First-principles data

The recoil ejection of Hf from the surface of reconstructed bare m-HfO₂ (001), with O swapped for 2 Br at 0.9 nm⁻² (kick along the outward normal to Hf, 5 Hf-O and 1 Hf-Br bonds to the surface, 1.92 Å below the highest atom, 1.06 nm² cell at 0 K) was studied in r2SCAN+rVV10 on r2SCAN geometries (remark: not checked against measurements), where its energy to remove a neutral Hf atom to infinity without relaxation equals 23.92 eV.